Calculated properties

formula  space group  theory  remark  result
Ca3Co5Al2Si5  Pmm2  r2SCAN meta-GGA  -  formation energy -0.45 eV/atom
In2AsN  Pna21  r²SCAN+rVV10  -  net magnetic moment μ 0.00 Bohr magnetons per atom
tetragonal MnCa2BaPHF4  P4/nmm, tetragonal  r2SCAN meta-GGA  -  largest atomic magnetic moment 3.67 μ_B; volume magnetization μ0M 0.00 T; ferromagnetic stabilization energy relative to the lowest competing magnetic order -578 meV per magnetic atom
orthorhombic TaInO2  Pmm2, orthorhombic  r2SCAN meta-GGA  -  density ρ 7.95 g/cm3; signed distance to the hull of all other phases (positive above) 64 meV per atom; energy of cohesion 6.11 eV/atom; DOS(EF) 0.16 per eV per atom
rhombohedral Bi3Mg6As  R-3, rhombohedral  r2SCAN meta-GGA  -  density ρ 4.78 g/cm3; signed distance to the hull of all other phases (positive above) 42 meV per atom; energy of cohesion 2.40 eV/atom
monoclinic AgInO5As  C2/m, monoclinic  r²SCAN+rVV10  -  formation energy -1.18 eV/atom
monoclinic NbSnCaN3  Cc, monoclinic  r2SCAN meta-GGA  -  net magnetic moment μ 0.00 Bohr magnetons per atom
AlBPN  R3m  HSE06 hybrid DFT  -  theoretical Eg (direct) 2.55 eV
orthorhombic Sc2Ge  Pmma, orthorhombic  r2SCAN meta-GGA  the magnetic order is undecided  largest atomic magnetic moment 0.25 μ_B; volume magnetization μ0M 0.02 T; absolute spin polarisation at the Fermi level 4 %; ferromagnetic stabilization energy relative to the lowest competing magnetic order 1 meV per magnetic atom
monoclinic CaBa3GeN4  C2, monoclinic  r2SCAN meta-GGA  -  theoretical band gap Eg 1.44 eV
orthorhombic Sn2MnHf  Cmmm, orthorhombic  r2SCAN meta-GGA  -  density ρ 8.96 g/cm3; signed distance to the hull of all other phases (positive above) 165 meV per atom; energy of cohesion 4.09 eV/atom; DOS(EF) 0.52 per eV per atom
tetragonal CoNiYO4  I-4m2, tetragonal  r²SCAN+U  -  theoretical Eg (direct) 1.59 eV
rhombohedral Mo3Er  R-3m, rhombohedral  r2SCAN meta-GGA  -  formation energy 0.17 eV/atom
LaCu3AlTc3O12  P21/m  r²SCAN+U  -  K0 225 GPa
tetragonal Ni2BaN2  I4/mcm, tetragonal  r2SCAN meta-GGA  -  density ρ 5.74 g/cm3; signed distance to the hull of all other phases (positive above) 88 meV per atom; energy of cohesion 4.50 eV/atom; DOS(EF) 0.32 per eV per atom
orthorhombic Mn3Li8Si4O15  Cmc2_1, orthorhombic  r²SCAN+U  -  largest atomic magnetic moment 3.87 μ_B; volume magnetization μ0M 0.00 T; ferromagnetic stabilization energy relative to the lowest competing magnetic order -175.5 meV per magnetic atom